Calculated properties

A neutral Au antisite on the Pt site (next to 2 Au and 10 Pt) in intermetallic Pt8Au (I4/mmm) (27-atom cell) was studied in TASK, where its D(E) averaged from about 0.4 eV below to about 0.4 eV above EF equals 1.309 states/eV per atom. Within r2SCAN meta-GGA, Re on the Ta site in tantalum vanadium oxide (TaVO5) (Pnma) (1 in 4) (remark: doubtful: differences from other cells or methods may come from unequal k-meshes, smearings or other settings) is found to have a largest atomic spin magnetic moment of 0.809 Bohr magnetons. Cr on the Mn site in manganese platinum selenide (MnPtSe4) (C2/m) (1 in 6) was studied in PBEsol+SOC (remark: not the ground state; doubtful: the moment doesn't fit the electron count, so bands are partly filled on this k-mesh), where its M_tot per cell equals 17.12 Bohr magnetons, its largest atomic spin magnetic moment equals 3.023 Bohr magnetons and its max. abs. orbital moment on a single atom equals 0.031 Bohr magnetons. The (10-10) surface of MgCuP (P-62m) (5.4 Å film) was studied in r2SCAN meta-GGA, where its γ_surf equals 1.2 J m⁻². The (100) surface of Nb4Au (C2/m) (20.2 Å film) was studied in r2SCAN meta-GGA, where its γ_surf equals 3.2 J m⁻². The (0 0 1) surface plane of cesium calcium fluoride (Cs4CaF5) (I4/m) (4.5 Å film) was studied in r2SCAN+SOC (remark: doubtful), where its D(E) averaged from about 0.2 eV below to about 0.2 eV above EF equals 0.308 states/eV per atom. The (1 0 0) surface plane of intermetallic Mg7Sn (I4/mmm) (11.2 Å film) was studied in HSE06 hybrid DFT, where its vacuum work function equals 3.8 eV. intermetallic MoPd7 (Fmmm) was studied in vdW-DF2, where its D(E) averaged from about 0.4 eV below to about 0.4 eV above EF equals 1.007 states/eV per atom. Within HSE06 hybrid DFT, scandium tin bismuth nitride (Sc4SnBiN2) (P-6m2) (remark: doubtful: it includes the strain energy of another functional's geometry) is found to have an E_f of -1.3 eV atom⁻¹. Within GGA-PBEsol, La6AsP2Se3 (C2/m) is found to have a D(E) averaged from about 0.4 eV below to about 0.4 eV above EF of 0.392 states/eV per atom. Within HSE06 hybrid DFT, Pb on the Al site (next to 2 Al and 6 Au) in intermetallic La2Au7Al3 (P2/m) (1 in 6) is found to have a D(E) averaged from about 0.4 eV below to about 0.4 eV above EF of 0.349 states/eV per atom. CsK2RhO2 (I4/mmm) was studied in r2SCAN meta-GGA, where its cell parameter a equals 5.341 Å and its lattice constant c equals 9.901 Å. Within GGA-PBEsol, Co on the Si site in orthorhombic beryllium silicon nitride (1 in 8) (remark: doubtful: the cell isn't fully relaxed) is found to have a M_tot per cell of 1 Bohr magnetons and a largest atomic spin magnetic moment of 0.649 Bohr magnetons. Within PET-OMat-S (machine-learned potential), intermetallic CrFe2Pd8 (C2/m) (remark: not the ground state) is found to have a softest optical mode frequency at q = 0 (negative if unstable) of 78.06 1/cm. IrAsTe (Pmn2_1) was studied in GGA-PBEsol, where its calculated highest occupied to lowest unoccupied eigenvalue gap equals 0.000 eV. intermetallic Mg3Sc4Al (P4/mmm) was studied in GGA-PBEsol, where its D(E) averaged from about 0.2 eV below to about 0.2 eV above EF equals 0.985 states/eV per atom, its Voigt–Reuss–Hill shear modulus equals 32.67 GPa, its aggregate Young's modulus Y (VRH) equals 82.45 GPa, its elastic modulus C11 equals 76.55 GPa, its elastic modulus C12 equals 46.44 GPa and its elastic modulus C13 equals 51.17 GPa.